Calculations on the gas-phase reaction Nb2Br10 → 2 NbBr5 with ωB97M-V//PBE0-D3(BJ) (remark: not checked against measurements) yield a 298 K dissociation enthalpy of 53.7 kJ/mol.
With ωB97M-V//PBE0-D3(BJ), we obtain for the gas-phase reaction Mo2I8 → 2 MoI4 (remark: not checked against measurements; a ground state's spin is unsure) a 298 K dissociation enthalpy of 50.6 kJ/mol.
Calculations on the gas-phase reaction Co2(CO)8 → 2 Co(CO)4 with PBE0-D3(BJ) (remark: not checked against measurements; the dimer is a loose pair) yield a heat of dissociation at 298 K of 83.8 kJ/mol and a ΔS(298 K, 1 bar) for the reaction of 219 J/(mol K).
With r2SCAN+rVV10//PBE0-D3(BJ), we obtain for the gas-phase reaction Ru3(CO)12 → 3 Ru(CO)4 (remark: not checked against measurements) a 298 K dissociation enthalpy of 392.2 kJ/mol.
With ωB97M(2)//PBE0-D3(BJ), we obtain for the gas-phase reaction [Ti(SH)4]2 → 2 Ti(SH)4 (remark: not checked against measurements) a heat of dissociation at 298 K of 102.1 kJ/mol.
Calculations on the gas-phase reaction [Ti(CF3)4]2 → 2 Ti(CF3)4 with r2SCAN-D4//PBE0-D3(BJ) (remark: not checked against measurements; the functionals disagree widely; a species has a lower, rearranged form) yield a heat of dissociation at 298 K of 219.6 kJ/mol.
With CCSD(T)//PBE0-D3(BJ), we obtain for the gas-phase reaction Mo2F10 → 2 MoF5 (remark: not checked against measurements; a ground state's spin is unsure) a 298 K dissociation enthalpy of 134.3 kJ/mol.
Calculations on the gas-phase reaction [ZrH4]2 → 2 ZrH4 with r2SCAN-D4//PBE0-D3(BJ) (remark: not checked against measurements) yield a heat of dissociation at 298 K of 188.7 kJ/mol.
Calculations on the gas-phase reaction [BCl2I]2 → 2 BCl2I with CCSD(T)//PBE0-D3(BJ) (remark: not checked against measurements; the dimer is a loose pair) yield a heat of dissociation at 298 K of 11.0 kJ/mol.
With r2SCAN-D4//PBE0-D3(BJ), we obtain for the gas-phase reaction [Sc(OMe)3]2 → 2 Sc(OMe)3 (remark: not checked against measurements) a heat of dissociation at 298 K of 249.4 kJ/mol.
Calculations on the gas-phase reaction [AlBr3]2 → 2 AlBr3 with ωB97M-V//PBE0-D3(BJ) yield a heat of dissociation at 298 K of 116.5 kJ/mol, a reaction Gibbs energy, ΔrG, at T = 298 K and p = 1 bar of 64 kJ/mol, a reaction Gibbs energy, ΔrG, at T = 500 K and p = 1 bar of 25 kJ/mol and a reaction Gibbs energy, ΔrG, at T = 700 K and p = 1 bar of -13 kJ/mol.
Calculations on the gas-phase reaction [FeI2]2 → 2 FeI2 with ωB97M(2)//PBE0-D3(BJ) (remark: a ground state's spin is unsure) yield a heat of dissociation at 298 K of 169.5 kJ/mol.
With ωB97M(2)//PBE0-D3(BJ), we obtain for the gas-phase reaction [InMeCl2]2 → 2 InMeCl2 a heat of dissociation at 298 K of 133.5 kJ/mol.
With CCSD(T)//PBE0-D3(BJ), we obtain for the gas-phase reaction [TiMe4]2 → 2 TiMe4 (remark: not checked against measurements) a heat of dissociation at 298 K of 35.4 kJ/mol.
With rev-vdW-DF2//PBE0-D3(BJ), we obtain for the gas-phase reaction Ta3F15 → 3 TaF5 (remark: not checked against measurements) a 298 K dissociation enthalpy of 163.5 kJ/mol.
With PBE0-D3(BJ), we obtain for the gas-phase reaction [Zn(tBu)2]2 → 2 Zn(tBu)2 (remark: not checked against measurements; the dimer is a loose pair) a heat of dissociation at 298 K of 34.9 kJ/mol and a ΔS(298 K, 1 bar) for the reaction of 205 J/(mol K).